Simulation summary

2-atom Cu cluster on CH3-terminated Si(111), with one CH3 per top-layer Si atom, lowest total energy among the structures sampled, no cluster-surface reaction; rev-vdW-DF2 (remark: the same calculation in r2SCAN+rVV10 missed its lab check; may include a change of the surface itself); ΔE per atom relative to bulk metal: 2.23 eV; E_b/n relative to isolated gas-phase atoms (positive = bound): 1.37 eV
Rh3 on S-deficient monolayer MoS2 (freestanding, one S vacancy per 16 top S sites), lowest total energy among the structures sampled, no cluster-surface reaction; rev-vdW-DF2 (remark: the same calculation in r2SCAN+rVV10 missed its lab check); ΔE per atom relative to bulk metal: 1.49 eV; E_b/n relative to isolated gas-phase atoms (positive = bound): 4.63 eV
a 2-atom Ni cluster on α-cristobalite SiO2(101) with 4.9 F per nm², lowest form found, unreacted with the surface; DFT (PBEsol) (remark: the same calculation in r2SCAN+rVV10 missed its lab check; rests on an intact structure that is metastable against reacting with the surface; the flat form isn't level); ΔE per atom relative to bulk metal: 3.53 eV; E_b/n relative to isolated gas-phase atoms (positive = bound): 1.93 eV